First-principles data

orthorhombic Gd<sub>2</sub>CoSn<sub>4</sub> in #38 | r2SCAN | volumetric mass density 8.34 g/cm^3 | energy above the convex hull of competing phases 35 meV/atom | energy of cohesion 4.18 eV atom⁻¹ | DOS at E<sub>F</sub> 0.45 per eV per atom
tetragonal CdIn<sub>2</sub>GeAs<sub>4</sub> in #121 | r2SCAN | volumetric mass density 5.52 g/cm^3 | energy above the convex hull of competing phases 6 meV/atom | energy of cohesion 2.92 eV atom⁻¹
cubic Pd<sub>7</sub>Ga in #225 | r2SCAN | volumetric mass density 11.46 g/cm^3 | energy above the convex hull of competing phases 25 meV/atom | energy of cohesion 4.18 eV atom⁻¹ | DOS at E<sub>F</sub> 1.35 per eV per atom
tetragonal Mn<sub>2</sub>ZnGa in #139 | r2SCAN | volumetric mass density 7.24 g/cm^3 | energy above the convex hull of competing phases 27 meV/atom | DOS at E<sub>F</sub> 0.46 per eV per atom
rhombohedral MgHgO<sub>2</sub> in #166 | r2SCAN+U | volumetric mass density 8.00 g/cm^3 | energy above the convex hull of competing phases -2 meV/atom
rhombohedral MgSb<sub>2</sub>Te<sub>4</sub> in #166 | r2SCAN+rVV10 | volumetric mass density 5.92 g/cm^3 | energy above the convex hull of competing phases 14 meV/atom | energy of cohesion 2.86 eV atom⁻¹
orthorhombic Ni<sub>5</sub>Zn<sub>3</sub> in #65 | r2SCAN | volumetric mass density 9.00 g/cm^3 | energy above the convex hull of competing phases 29 meV/atom | energy of cohesion 3.60 eV atom⁻¹ | DOS at E<sub>F</sub> 0.66 per eV per atom
trigonal UCu<sub>2</sub>As<sub>2</sub> in #164 | r2SCAN | volumetric mass density 9.11 g/cm^3 | energy above the convex hull of competing phases -1 meV/atom | DOS at E<sub>F</sub> 0.34 per eV per atom
BiTaO4 in Pnna | r2SCAN | volumetric mass density 9.06 g/cm^3 | energy above the convex hull of competing phases -32 meV/atom | energy of cohesion 6.03 eV atom⁻¹; vs measured: BiTaO4 (phase not stated): density = 9.149 g/cm³ (from XRD lattice parameters)
orthorhombic Sb(SH)S in #62 | r2SCAN+rVV10 | volumetric mass density 3.84 g/cm^3 | energy above the convex hull of competing phases -13 meV/atom | energy of cohesion 3.10 eV atom⁻¹
Heusler Co<sub>2</sub>MnSn | PBEsol | volumetric mass density 9.43 g/cm^3 | energy above the convex hull of competing phases 26 meV/atom | DOS at E<sub>F</sub> 0.32 per eV per atom
cubic Ba<sub>2</sub>MgMoO<sub>6</sub> in #225 | r2SCAN | volumetric mass density 6.15 g/cm^3 | energy above the convex hull of competing phases -38 meV/atom | energy of cohesion 5.73 eV atom⁻¹
rhombohedral ZnIn<sub>2</sub>SnO<sub>6</sub> in #146 | r2SCAN | volumetric mass density 7.02 g/cm^3 | energy above the convex hull of competing phases 40 meV/atom | energy of cohesion 4.43 eV atom⁻¹
Ti2InC in P63/mmc | r2SCAN | volumetric mass density 6.16 g/cm^3 | energy above the convex hull of competing phases -42 meV/atom | energy of cohesion 5.64 eV atom⁻¹ | DOS at E<sub>F</sub> 0.28 per eV per atom; vs measured: density = 6.2 g/cm³ (theoretical density from lattice parameters)
Ga3TiN4 in Pm-3m | r2SCAN | volumetric mass density 6.73 g/cm^3 | energy above the convex hull of competing phases 495 meV/atom | energy of cohesion 4.53 eV atom⁻¹ | DOS at E<sub>F</sub> 0.21 per eV per atom
monoclinic NaAgS<sub>5</sub> in #13 | r2SCAN | volumetric mass density 2.85 g/cm^3 | energy above the convex hull of competing phases 44 meV/atom | energy of cohesion 2.97 eV atom⁻¹